Calculations on the reaction Ru(tmm)(CO)3 → RuC7H6O3* (in which the surface's O-H bond parts; Ru(tmm)(CO)3 = tricarbonyl(trimethylenemethane)ruthenium) at a full inhibitor layer of (dimethylamino)trimethylsilane (bound by SiMe3(NMe2) + H* → SiC3H9* + C2H7N; 3.1 per nm²), less one molecule per cell, on hydroxylated monoclinic HfO2(-111), with 2.3 terminal OH and 2.3 bridging OH per nm² (1.31 nm² cell) with HSE06-D3(BJ)//r2SCAN+rVV10 (remark: not checked against measurements; the reference layer relaxed to a lower form) yield an apparent barrier (transition state vs. separated reactants) of 0.33 eV, an activation energy from the adsorbed state of 0.94 eV, a ΔE$_{TS}$, inhibited minus uninhibited surface, each at its best site of 0.50 eV and a reaction energy from the separated reactants to the adsorbed products of -0.63 eV.
With transition-state theory on rev-vdW-DF2//r2SCAN+rVV10, we obtain for the reaction Mo(MeCp)(CO)2(NO) → O* + C8H7MoNO2* (Mo(MeCp)(CO)2(NO) = dicarbonyl(methylcyclopentadienyl)(nitrosyl)molybdenum) at a full inhibitor layer of butanethiol (bound by BuSH → C4H9S* + ½ H2; 5.6 per nm²) on pristine (100) surface of TiN (supercell area 1.78 nm², p$_{gas}$ = 10 Pa) (remark: not checked against measurements; a structure isn't fully relaxed; from a constrained structure, not a true saddle; the inhibitors move aside, over an unknown barrier; the reference layer relaxed to a lower form; the top may be a constrained point on the way into the layer; with estimated vibrations) a log10 of the rate constant from the adsorbed state in s⁻¹ at 250 °C of -49.1.
With HSE06-D3(BJ)//r2SCAN+rVV10, we obtain for the reaction [C8H17O3P]H* + Ru(EtCp)2 → [C8H17O3P]Ru(EtCp)* + EtCpH (Ru(EtCp)2 = bis(ethylcyclopentadienyl)ruthenium) at a full inhibitor layer of octylphosphonic acid (bound by OctPO3H2 + OH* → PC8H18O3* + H2O; 4.1 per nm²) on amorphous SiO2 with 4.1 OH per nm² (1.45 nm² cell) (remark: not checked against measurements; from a constrained structure, not a true saddle; one patch of a glass that a learned potential made; the slab has a lower form) an apparent barrier (transition state vs. separated reactants) of 5.53 eV and an activation energy from the adsorbed state of 6.17 eV.
Calculations on MoO2Cl2 adsorbed on a full inhibitor layer of aniline (bound by aniline → C6H6N* + ½ H2; 3.5 per nm²), less one molecule per cell, on 0.50 ML O/W(110) in the (2×1) phase (3-fold hollow sites) (1.70 nm² periodic slab model) with optB88-vdW//r2SCAN+rVV10 (remark: not checked against measurements) yield an energy of molecular adsorption, with negative values meaning bound of -2.31 eV.
With transition-state theory on rev-vdW-DF2//r2SCAN+rVV10, we obtain for the reaction Ru(tmm)(CO)3 → Ru(tmm)(CO)2* + CO* (Ru(tmm)(CO)3 = tricarbonyl(trimethylenemethane)ruthenium) at a full inhibitor layer of butyl(dimethylamino)dimethylsilane (bound by SiMe2(nBu)(NMe2) → SiC8H20N* + ½ H2; 1.9 per nm²) on clean Ru(0001) (supercell area 1.57 nm², p$_{gas}$ = 10 Pa) (remark: not checked against measurements; from a constrained structure, not a true saddle; the inhibitors move aside, over an unknown barrier; the rate leaves out the wait in a deeper state, so may be far too fast; the top may be a constrained point on the way into the layer; with estimated vibrations) a log10 of the net rate per site in s⁻¹ at 150 °C, ignoring competing reactions of -4.1, a log10 of the net rate per site in s⁻¹ at 250 °C, ignoring competing reactions of -3.6 and a log10 of the net rate per site in s⁻¹ at 350 °C, ignoring competing reactions of -3.3.